First-principles data

GGA-PBEsol run on MgGaF5 in C2/c finished: hole effective mass m_h* harmonically averaged over directions = 3.505 m₀
r²SCAN+D3(BJ) run on CdI2-type SiS₂, under an applied pressure of 8 GPa finished: hole effective mass m_h* harmonically averaged over directions = 0.480 m₀